First-principles data

We ran DFT (PBEsol) on RuV4W (space group #65) ((001) biaxial strain, ε = -3%) and found that its near-Fermi-level density of states (DOS, window half-width ≈ 0.2 eV) is 0.497 states/eV per atom, its strain energy E_s is 32.92 meV/atom and its average of the two in-plane principal stresses (tension taken as positive) is -13.91 GPa.
When orthorhombic PW (+2% uniaxial deformation along [100]) is calculated with DFT (PBEsol), the near-Fermi-level density of states (DOS, window half-width ≈ 0.2 eV) is 0.425 states/eV per atom, the strain energy E_s is 4.537 meV/atom and the uniaxial stress (+ tensile, − compressive) is 4.744 GPa.
We ran LAK on NiAs-type CuSn (+2.4% (10-10) biaxial strain, out-of-plane dimension fixed) and found that its near-Fermi-level density of states (DOS, window half-width ≈ 0.2 eV) is 0.327 states/eV per atom and its Fermi-surface average of v_F is 11.66 10⁵ m/s.
When BiLi2Rb (space group #160) (in the unit cell of RbLi2Sb) is calculated with WC, the near-Fermi-level density of states (DOS, window half-width ≈ 0.2 eV) is 0.053 states/eV per atom.
We ran r2SCAN meta-GGA on MoTaW2 (space group #6) and found that its near-Fermi-level density of states (DOS, window half-width ≈ 0.2 eV) is 0.354 states/eV per atom, its Fermi-surface average of v_F is 7.748 10⁵ m/s, its direction-averaged Drude plasma frequency is 6.541 eV and its bulk resistivity × MFP, directional mean is 10.60 10⁻¹⁶ Ω m².
When Au2SbSc (space group #123) is calculated with DFT (PBEsol), the near-Fermi-level density of states (DOS, window half-width ≈ 0.2 eV) is 0.440 states/eV per atom, the Fermi-surface average of v_F is 6.136 10⁵ m/s, the Hill-averaged shear modulus G_H is 28.67 GPa, the Hill-averaged Young's modulus is 79.40 GPa, the C11 is 147.8 GPa and the C12 is 99.51 GPa.
When Ag2Al (space group #139) is calculated with r2SCAN+rVV10, the near-Fermi-level density of states (DOS, window half-width ≈ 0.2 eV) is 0.209 states/eV per atom and the Fermi-surface average of v_F is 12.52 10⁵ m/s.
We ran WC on Ca3OsSc2 (space group #123) and found that its near-Fermi-level density of states (DOS, window half-width ≈ 0.2 eV) is 0.883 states/eV per atom.
When Ni2RuY3 (space group #123) is calculated with r2SCAN meta-GGA, the near-Fermi-level density of states (DOS, window half-width ≈ 0.2 eV) is 0.538 states/eV per atom, the direction-averaged Drude plasma frequency is 4.495 eV, the ab-plane unscreened plasma frequency is 3.973 eV, the Drude ħω_p (c-axis component) is 5.390 eV, the bulk resistivity × MFP, directional mean is 13.65 10⁻¹⁶ Ω m² and the product of resistivity and electron mean free path in the ab plane is 16.88 10⁻¹⁶ Ω m².
We ran HISS on Ga4NP2Sb (space group #156) (-2% uniaxial deformation along [1-100]) and found that its near-Fermi-level density of states (DOS, window half-width ≈ 0.2 eV) is 0.055 states/eV per atom, its strain energy E_s is 2.058 meV/atom and its uniaxial stress (+ tensile, − compressive) is -2.195 GPa.
We ran HSE06 hybrid DFT on C4Mo2TaV (space group #166) and found that its near-Fermi-level density of states (DOS, window half-width ≈ 0.2 eV) is 0.394 states/eV per atom.
When AlLa4Mg (space group #123) is calculated with WC (remark: doubtful), the near-Fermi-level density of states (DOS, window half-width ≈ 0.2 eV) is 1.350 states/eV per atom.